## murdochite-type MnNi6O8
r²SCAN+DMFT at 600 K, paramagnetic results
largest instantaneous local moment along one axis by DMFT: 3.08 μB
paramagnet's largest lasting local moment along one axis by DMFT: 2.90 μB
gap of the paramagnet by DMFT: 3.33 eV